Calculated properties

Calculations on a Ta_Ni center in cubic NiSi₂ (nickel disilicide) (space group Fm3̄m, #225) (chemical potentials bounded by the elemental phases or spontaneous vacancy formation, competing compounds not considered) with optB86b-vdW on r2SCAN geometries (remark: not checked against measurements) yield a Ta impurity formation energy in the Ni-rich limit, referenced to bulk Ta of 2.73 eV and a Ta impurity formation energy in the Si-rich limit, referenced to bulk Ta of 1.75 eV.
Calculations on a Na_Nb center in tetragonal Nb₄N₃ (space group I4/mmm, #139) (most stable of the symmetry-inequivalent sites) with r²SCAN (remark: not checked against measurements) yield a Na impurity formation energy, referenced to bulk Na and bulk Nb of 1.29 eV.
Calculations on interstitial Y in amorphous Si₂N₂O (defect charge +3, E_F at mid-gap, mean over cells (lowest-energy site in each)) with DD-PBE0 on r2SCAN geometries (remark: not checked against measurements; a learned potential made the glass; the guest binds to a flaw of the glass in some cells) yield a solution energy relative to a free Y atom of -4.35 eV.
Calculations on a K_Ir center in tetragonal IrO₂ (iridium oxide) (space group P4₂/mnm, #136) (chemical potentials bounded by the elemental phases or spontaneous vacancy formation, competing compounds not considered) with PBEsol on r2SCAN geometries (remark: not checked against measurements) yield a K impurity formation energy in the Ir-rich limit, referenced to bulk K of 2.40 eV and a K impurity formation energy in the O-rich limit, referenced to bulk K of -0.25 eV.
With PBEsol on r2SCAN geometries, we obtain for interstitial P in amorphous W₆₄B₂₀N₁₆ (starting positions at the largest voids, after relaxation, mean over sites) (remark: not checked against measurements; a learned potential made the glass) a solution energy referenced to bulk P of -0.41 eV.
Calculations on interstitial Au in amorphous Si₃N₄ (defect charge +3, E_F at mid-gap, mean over cells (lowest-energy site in each)) with PBEsol on r2SCAN geometries (remark: not checked against measurements; a learned potential made the glass; charge or spin leaves the guest in some cells; the guest binds to a flaw of the glass in some cells; an electronic state is unsure; this method may prefer other sites) yield a solution energy referenced to bulk Au of 5.93 eV and a solution energy relative to a free Au atom of 2.20 eV.
Calculations on a gold substitutional on nitrogen in MoN (space group No. 62) (chemical-potential range limited by precipitation of the pure elements or by vacancies forming spontaneously, without other compounds as competing phases) with optB86b-vdW on r2SCAN geometries (remark: not checked against measurements; the perfect host can distort, which makes this less sure) yield an Au impurity formation energy in the Mo-rich limit, referenced to bulk Au of 5.94 eV and an Au impurity formation energy in the N-rich limit, referenced to bulk Au of 7.01 eV.
Calculations on a Zr_Pd center in hexagonal Pd₂Si (palladium silicide) (space group P6̄2m, #189) (most stable of the symmetry-inequivalent sites) with optB86b-vdW on r2SCAN geometries (remark: not checked against measurements; the whole cell distorts, so it may depend on the cell's size) yield a Zr impurity formation energy, referenced to bulk Zr and bulk Pd of -0.32 eV.
With DD-PBE0 on r2SCAN geometries, we obtain for an extra Pb atom in hydrogenated amorphous silicon nitride (SiN:H) with 20% H (charge +4, Fermi level at mid-gap, mean over cells' lowest sites) (remark: not checked against measurements; the glass is a bond-switching model; the guest binds to a flaw of the glass in some cells) a solution energy relative to a free Pb atom of 3.92 eV.
With r²SCAN, we obtain for an extra antimony atom in amorphous hydrogenated silicon carbide (a-SiC:H) with H content of 42% (defect charge -1, E_F at mid-gap, mean over cells (lowest-energy site in each)) (remark: not checked against measurements; the glass is a bond-switching model) a solution energy referenced to bulk Sb of 2.19 eV and a solution energy relative to a free Sb atom of -0.35 eV.
With optB86b-vdW on r2SCAN geometries, we obtain for vanadium in an interstitial position in tetragonal W₂N (ditungsten nitride) (space group I4₁/amd, #141) (remark: not checked against measurements; the host's order may not be its lowest) a solution energy of V relative to bulk V of 5.73 eV.
Calculations on an extra Rh atom in phosphosilicate glass with one P to eight Si (charge +1, Fermi level at mid-gap, mean over cells' lowest sites) with r²SCAN (remark: not checked against measurements; the glass is a bond-switching model) yield a solution energy referenced to bulk Rh of 3.21 eV and a solution energy relative to a free Rh atom of -2.20 eV.
Calculations on a Sb_Si center in hexagonal TaSi₂ (tantalum disilicide) (space group P6₂22, #180) (chemical potentials bounded by the elemental phases or spontaneous vacancy formation, competing compounds not considered) with r²SCAN (remark: not checked against measurements) yield a Sb impurity formation energy in the Ta-rich limit, referenced to bulk Sb of 1.26 eV and a Sb impurity formation energy in the Si-rich limit, referenced to bulk Sb of 1.95 eV.
With RPBE on rescaled r2SCAN geometries, we obtain for one O atom captured by the Nb monovacancy in trigonal Nb₂N (diniobium nitride) (space group P3̄1m, #162) (O coordination: 5 Nb + 2 N, incl. E_f of the Nb vacancy, μ_O from O₂(g), μ_Nb from elemental Nb) (remark: not checked against measurements) a solution energy E_sol excluding zero-point energy of -0.44 eV and a dissolution energy with r2SCAN zero-point correction of -0.40 eV.
Calculations on one Y interstitial in porous carbon-doped oxide (SiCOH) with a methyl-to-Si ratio of 2/3 (charge state 0, averaged over the lowest-energy site in each cell) with r2SCAN+rVV10 on r2SCAN geometries (remark: not checked against measurements; the glass is a bond-switching model) yield a solution energy referenced to bulk Y of 0.60 eV and a solution energy relative to a free Y atom of -3.74 eV.
With PBEsol on r2SCAN geometries, we obtain for a Ta_Si center in cubic Ni₃Si (trinickel silicide) (space group Pm3̄m, #221) (remark: not checked against measurements) a Ta impurity formation energy, referenced to bulk Ta and bulk Si of 0.85 eV.